Computed values

1. MgScZr2 (No. 99): r²SCAN density of electronic states g(E) within roughly 0.2 eV on either side of the Fermi level 1.146 states/eV per atom, mean Fermi velocity ⟨vF⟩ 2.010 10⁵ m/s
2. beta′-Mg9Si5, substitutional Ir on the Si site (site 1 of 3), 1 in 10: r²SCAN substitution energy E_sub 0.21 eV
3. rock-salt TmAs (Fm-3m): HSE computed energy gap 0.00 eV
4. scheelite-type KReO4, neutral Re vacancy, 24-atom cell: HSE (remark: doubtful) computed largest energy gap near the Fermi level 1.956 eV
5. MgWPd6 (No. 123), neutral Pd-on-W antisite, 32-atom cell: r²SCAN density of electronic states g(E) within roughly 0.4 eV on either side of the Fermi level 0.608 states/eV per atom
6. SrPt2In2 (No. 2), substitutional Ga on the In site (4-fold site), 1 in 12: GGA-PBEsol density of electronic states g(E) within roughly 0.4 eV on either side of the Fermi level 0.474 states/eV per atom
7. Tc2P3 (No. 12): HSE density of electronic states g(E) within roughly 0.2 eV on either side of the Fermi level 0.179 states/eV per atom
8. Sc2InN3 (P4/mmm), Se substituting for N (next to 1 In and 5 Sc), 1 in 24: AM05 computed gap between the highest occupied and lowest unoccupied levels 0.000 eV